Calculated properties

1. WRu3Ge4 [R3], neutral Ge-on-W antisite, 32-atom cell, from the pure elements: HSE06 (remark: doubtful: it includes the strain energy of another functional's geometry) E_f 1.03 eV
2. Zr3Ta2WC6 [P1], neutral zirconium vacancy (site 2 of 3), 36-atom supercell, referenced to the pure elements: HSE06 (remark: doubtful: it includes the strain energy of another functional's geometry) E_f 6.17 eV